First-principles data

Crystal	Case	Theory	Remark	net Al growth per cycle at 100 °C [atoms/nm²]	net Ru growth per cycle at 100 °C [atoms/nm²]
thermal ALD of RuAl on Al-terminated RuAl(100) from Ru(chd)(CO)3, then Al(CH3)2Cl, then H2	doses: 10 Pa for 2 s then 100 Pa for 10 s then 100 Pa for 10 s, with 5 s purges, chd: 1,3-cyclohexadiene	a mean-field microkinetic model on optB88-vdW//rev-vdW-DF2 (worse than guessing on published processes)	this model missed its lab check; growth from the precursor alone may be false; the model has no sink for the precursor's carbon, so any that stays limits growth; no growth of RuAl, with solid C favoured; that may be false, as this functional puts deposition too far uphill	0.00	0.00